First-principles data

We ran r²SCAN on the Cr_V defect in VAgGa (space group P4/nmm, no. 129) (1 out of 8) and found that its lattice constant a is 3.099 Å, its lattice constant c is 9.396 Å, its mean distance from the doped site to its 9 nearest neighbours is 2.547 Å and its change in volume per atom is -0.677 %.
When In2PbBr6 (space group R3) is calculated with r²SCAN, the lattice constant a is 7.548 Å and the lattice constant c is 18.68 Å.
We ran r²SCAN on the Pt_Cu defect (site 3 of 5) in LaCu10In (space group Pmmm, no. 47) (1 out of 20) and found that its lattice constant a is 4.145 Å, its lattice constant b is 4.958 Å, its lattice constant c is 8.676 Å, its mean distance from the doped site to its 12 nearest neighbours is 2.701 Å and its change in volume per atom is 1.449 %.
When the Au_Cu defect in Mg4CuO5 (space group I4/mmm, no. 139) (1 out of 5) is calculated with r²SCAN, the lattice constant a is 3.004 Å, the lattice constant c is 21.06 Å, the mean distance from the doped site to its 6 nearest neighbours is 2.308 Å and the change in volume per atom is 2.240 %.
When Al5As2Sb3 (space group Cm, no. 8) is calculated with r²SCAN, the lattice constant a is 13.99 Å, the lattice constant b is 4.227 Å and the lattice constant c is 10.36 Å.
When Ba4Ag2O (space group P21/m) is calculated with r²SCAN, the lattice constant a is 7.766 Å, the lattice constant b is 8.071 Å, the lattice constant c is 9.289 Å, the density is 4.658 g/cm³, the mean distance to the nearest neighbour is 2.763 Å and the β of the conventional cell is 107.0 °.
We ran r²SCAN on the F_O defect (site 4 of 4) in Cu3Nb2O8 (space group P-1, no. 2) (1 out of 16) (remark: not the ground state) and found that its lattice constant a is 5.239 Å, its lattice constant b is 5.483 Å, its lattice constant c is 6.003 Å, its mean distance from the doped site to its 3 nearest neighbours is 2.222 Å and its change in volume per atom is 0.900 %.
We ran GGA-PBEsol on the I_Te defect (6-fold site) in KHTe (space group P1, no. 1) (1 out of 12) and found that its lattice constant a is 5.521 Å, its lattice constant b is 5.524 Å, its lattice constant c is 6.299 Å and its change in volume per atom is -0.907 %.